ωB97X-D3(BJ) run on gaseous Ni(CO)2(N2)⁻, doublet, anion of: dicarbonyl(dinitrogen)nickel finished: Ni-C distance (center to ligand) = 1.758 Å, Ni-N distance (center to ligand) = 1.826 Å, C-Ni-C angle = 122 degrees, C-Ni-N angle = 119 degrees
vdW-DF2 run on B2H6 adsorbed on Mo(110)-(2×1)-O with 0.5 ML O in threefold hollows, adsorbed without dissociation, 0.89/nm² (remark: not checked against measurements; at best metastable, as a reacted form is lower in r2SCAN+rVV10) finished: adsorption energy (negative if bound) = -0.31 eV
r2SCAN meta-GGA run on Σ29 (423)[11-2] symmetric tilt grain boundary in rock-salt MgO (remark: from thin grains and few k-points, so it can be tenths of an eV off) finished: highest occupied level relative to the bulk valence band maximum = 0.35 eV, lowest empty level relative to the bulk conduction band minimum = -1.34 eV
r2SCAN+rVV10 run on non-crystalline Si2N2O, reaction Si-O + NH3 → Si-NH2 + H-O of one molecule with one Si-O bond, single typical site: bond length 1.61 Å, Si under attack with 1 O and 3 N neighbors, departing O with 2 Si neighbors and a bond angle of 163° (remark: not checked against measurements; a learned potential made the glass; other bonds change too) finished: energy of the molecule beside the bond before it reacts (relative to the free gas and the empty glass) = -0.71 eV
B2GP-PLYP-D3(BJ)//ωB97X-D3(BJ) run on gas-phase dissociative electron attachment e⁻ + CuCp(C2H4) → Cu(C2H4)⁻ (as loosely held pieces) + Cp (remark: not checked against measurements) finished: thermochemical threshold energy at 0 K = 3.08 eV
r2SCAN with semicore states run on amorphous InGaZnO4 (cooled at 270 K/ps), Zn atom (bonded to 4 O at 1.91 to 2.07 Å), defect-free, quenched sample 2 (remark: such values missed their lab check; a learned potential made the glass; the sign means little, as η is near 1) finished: quadrupole coupling C_Q of ⁶⁷Zn = 24.4 MHz
harmonic transition-state theory on r2SCAN+rVV10//rev-vdW-DF2 run on reaction of adsorbed Si2H6 with adsorbed Cl to give adsorbed SiH3SiH2 and HCl on silicon-terminated IrSi(011) (lattice constants b < a < c) (remark: the same calculation in rev-vdW-DF2 missed its lab check on barriers) finished: log10 of the forward rate constant in s⁻¹ (200 °C, per site at unit coverages) = -0.2, log10 of the forward rate constant in s⁻¹ (300 °C, per site at unit coverages) = 2.0, log10 of the forward rate constant in s⁻¹ (400 °C, per site at unit coverages) = 3.6
RPBE//rev-vdW-DF2 run on CH3N(CH2)NH2* → CH3N(CH)NH2* + H* on Co(0001) (remark: not checked against measurements) finished: reaction energy (each species adsorbed separately) = -0.02 eV
DFT-LDA run on Ca/Hf co-substituted wurtzite Al0.75Sc0.25N with cation-site fractions of 4.17% Ca and 4.17% Hf, zero stress, one Al32Sc12Hf2Ca2N48 special quasirandom structure (SQS), single-domain (remark: the same calculation in r2SCAN+rVV10 missed its lab check) finished: piezoelectric constant d33 = 24.1 pm/V, piezoelectric constant d31 = -9.0 pm/V, piezoelectric constant d15 = -3.3 pm/V, piezoelectric constant d33,f of a clamped film (along c) = 12.33 pm/V
r2SCAN meta-GGA run on NiSi (space group Pnma), MnP-type structure, axes b < a < c, in tension along [110], other stresses relaxed finished: lowest phonon frequency (over a small supercell's wavevectors without the translations, negative if imaginary, at 12.5% tensile strain) = 2.33 THz
transition-state theory on RPBE with r2SCAN+rVV10's prefactor run on stepped Cu(100) surface with a single Ag adatom at a close-packed step (remark: the same calculation in r2SCAN+rVV10 missed its lab check on barriers) finished: rate per path of hopping on the terrace (25 °C) = 4.9e+06 s⁻¹, rate per path of hopping on the terrace (100 °C) = 6.8e+07 s⁻¹, rate per path of hopping on the terrace (250 °C) = 1.4e+09 s⁻¹, rate per path of hopping on the terrace (400 °C) = 7.1e+09 s⁻¹
ωB97M-V/C-PCM//B3LYP-D4 with no outer waters and a literature proton hydration energy run on dissociation of C3H6NO3⁻ into H⁺ and C3H5NO3²⁻ in water, ligand, in any protonation state: L-serinate (remark: the same calculation in ωB97M-V/SMD missed its lab check) finished: pKa at 25 °C = 29.2
ωB97M-V//ωB97X-D3(BJ) run on cleavage of the RuCl2(NH2)–Cl bond in gas-phase RuCl3(NH2) (remark: not checked against measurements) finished: bond dissociation energy at 0 K = 2.57 eV
transition-state theory on r2SCAN+rVV10 run on OH-terminated amorphous Al2O3 (7.2 OH nm⁻²), HfCl4 adsorbed on a full inhibitor layer of (dimethylamino)trimethylsilane (bound by SiMe3(NMe2) + H* → SiC3H9* + C2H7N; 2.7 per nm²), 1.11 nm² supercell, gas pressure 10 Pa (remark: not checked against measurements; one patch of a glass that a learned potential made; the slab has a lower form; with estimated vibrations) finished: log10 of the equilibrium fractional coverage by the intact molecule, ignoring reactions (250 °C) = -7.1
RPBE//r2SCAN+rVV10 run on amorphous SiO2 with a surface OH concentration of 4.1 per nm², reaction O-H* + SiMe3(NC4H8) → O-SiMe3* + pyrrolidine (first ligand exchange), 1.45 nm² slab cell (remark: not checked against measurements; one patch of a glass that a learned potential made) finished: adsorption energy before reaction (negative if bound) = -0.14 eV, reaction energy (from the separated reactants to the separated products) = -0.58 eV, reaction energy (from the separated reactants to the adsorbed products, before desorption) = -0.80 eV, desorption energy of the gaseous product = 0.22 eV
optB88-vdW//r2SCAN+rVV10 run on disordered RuO2/Ru(0001) with 3.8 OH nm⁻², a stand-in for ruthenium's native oxide, reaction O-H* + Ru(tmm)(CO)3 → O-Ru(CO)3(tmm·H)* (Ru(tmm)(CO)3 = tricarbonyl(trimethylenemethane)ruthenium) at a full inhibitor layer of acetic acid (bound by AcOH + OH* → C2H3O2* + H2O; 3.8 per nm²), less one molecule per cell,, lateral cell area: 1.57 nm² (remark: not checked against measurements; its electronic state is in doubt; one patch of a glass that a learned potential made; other bonds change too; the reference layer relaxed to a lower form) finished: transition-state energy (relative to the separated reactants) = 0.31 eV, activation barrier (from the adsorbed state) = 1.25 eV, shift of the transition-state energy by the inhibitor (inhibited less uninhibited surface, each at its best site) = 0.50 eV, reaction energy (from the separated reactants to the adsorbed products) = -0.32 eV
LAK on r2SCAN geometries run on amorphous phase of In-Ga-Zn-O with 1:1:2 cation stoichiometry, O atom (bonded to 1 In, 1 Ga and 2 Zn; 3.91 Å from the defect) at an O vacancy holding two H (charge +2; as one H on metal and a hydroxyl; the missing O was bonded to 1 In and 3 Zn; nearest metals Zn at 2.0 Å, Zn at 2.0 Å, In at 2.1 Å, Zn at 2.4 Å and Zn at 3.6 Å) (remark: such values missed their lab check; a learned potential made the glass) finished: quadrupole coupling C_Q of ¹⁷O = 3.95 MHz
rev-vdW-DF2 run on CHCHC adsorbed on Ir(111) precovered with 3.9 O per nm², 1.03 nm² cell finished: shortest bond from adsorbate C to surface Ir = 1.98 Å, longest C-C bond length within the adsorbate = 1.44 Å, longest C-H bond length within the adsorbate = 1.10 Å
PBEsol ΔSCF on r2SCAN+rVV10 geometries run on clean NiAl(110) slab, surface Al atom (bonded to 6 Ni and 4 Al, and to N of the adsorbate; 0.1 Å above the adsorbate-free surface's top heavy atom) beside intact adsorbed NH2, adsorbed at a surface density of 1.08 × 10¹⁴ per cm² (remark: its lab check passed, but had no case like this; its calibration, in a metal, may not carry over) finished: core-level Al 2p3/2 binding energy (from the Fermi level, calibrated to one measured line) = 72.70 eV
DD-PBE0 on HSE06 geometries run on β-Ga2O3, N-on-O substitution (N_O), charge +2, spin 1/2, on the O site with 3 Ga at a mean 1.91 Å, about C1 symmetry, nucleus: Ga with 3 O at 1.81 to 1.84 Å and 1 N at 1.95 Å, 1.95 Å from the atom with the most spin (remark: the isotropic part lacks core polarization) finished: isotropic ⁶⁹Ga hyperfine coupling a = -86.9 MHz, axial ⁶⁹Ga hyperfine coupling b (A∥ = a + 2b) = 3.25 MHz
scalar-relativistic ωB97M-V run on an isolated pair of neutral Ag and Re atoms, lowest electronic state found, head-on collision, by centre-of-mass energy (remark: not checked against measurements) finished: distance of closest approach (at 300 eV) = 0.967 Å, distance of closest approach (at 1000 eV) = 0.733 Å, distance of closest approach (at 3000 eV) = 0.540 Å
transition-state theory on PBE0-D3(BJ) run on gas-phase reaction SiHCl3 + HF → SiFCl3 + H2 (remark: not checked against measurements; the barrier from the reactants' complex may be much higher) finished: log10 of the rate per molecule in s⁻¹ under 100 Pa of the co-reactant (200 °C) = -11.8, log10 of the rate per molecule in s⁻¹ under 100 Pa of the co-reactant (300 °C) = -9.2, log10 of the rate per molecule in s⁻¹ under 100 Pa of the co-reactant (400 °C) = -7.3
PBE0-D3(BJ) on r2SCAN+rVV10 geometries run on BSG oxide with a 4:15 B-to-Si atomic ratio (simulation cell Si30B8O72), reaction B-O + HF → B-F + H-O of one molecule with one B-O bond, for one 1.36 Å bond taken as typical, with O (linking 1 B and 1 Si at 143°) displaced from the attacked B (3-fold coordinated by O) (remark: barely checked against measurements; the glass is a bond-switching model; probably about 0.2 eV too low, to judge by coupled cluster on molecules) finished: transition-state energy (relative to the free gas and the empty glass) = 0.83 eV, activation barrier (from the molecule's lowest state beside the bond) = 1.12 eV
harmonic transition-state theory on optB88-vdW//rev-vdW-DF2 run on formation of Mo(NH)(OH)Cl2* and O* from MoO(NH)(OH)Cl2* on the Mo/N-terminated β-Mo2N(001) slab (remark: the same calculation in rev-vdW-DF2 missed its lab check on barriers) finished: log10 of the forward rate constant in s⁻¹ (200 °C) = -0.9, log10 of the forward rate constant in s⁻¹ (300 °C) = 1.5, log10 of the forward rate constant in s⁻¹ (400 °C) = 3.3